Computed values

Q: What does r²SCAN give for the (001) surface of NaPbBi2 (Cmm2)?
A: The surface energy σ is 0.3 J/m².

Q: What does r²SCAN+rVV10 give for monoclinic MnSnI$_4$(111) surface (C2/m)?
A: The surface energy σ is 0.2 J/m².

Q: What does r²SCAN give for the (102) surface of Al2SiSe (I-42d)?
A: The surface energy σ is 0.8 J/m².

Task: estimate the r²SCAN+rVV10 result for the (001) surface of CuAl3As2Se2 (P-4m2).
Answer: surface energy σ 0.5 J/m²

Task: estimate the r²SCAN result for the (30-1) surface of Hf2Zr3N4 (C2/m).
Answer: surface energy σ 1.7 J/m²

Q: What does r²SCAN+rVV10 give for monoclinic Sc$_4$AuGa$_3$(10-1) surface (Pm)?
A: The surface energy σ is 1.6 J/m².

Task: estimate the r²SCAN result for orthorhombic Sc$_2$GaP(111) surface (Cmcm).
Answer: surface energy σ 1.0 J/m²

Task: estimate the r²SCAN result for orthorhombic PtSiSb(100) surface (Pbca).
Answer: surface energy σ 1.3 J/m²

Task: estimate the r²SCAN result for tetragonal Ti$_2$CN(110) surface (P4/mmm).
Answer: surface energy σ 1.6 J/m²

Task: estimate the r²SCAN result for trigonal Sc$_3$Bi$_2$S(10-12) surface (P-3m1).
Answer: surface energy σ 0.5 J/m²

Task: estimate the RPBE result for the (11-20) surface of CuSiPSe (R3m).
Answer: surface energy σ 0.2 J/m²

Q: What does r²SCAN+rVV10 give for rhombohedral SnSb$_3$(10-17) surface (R3m)?
A: The surface energy σ is 0.5 J/m².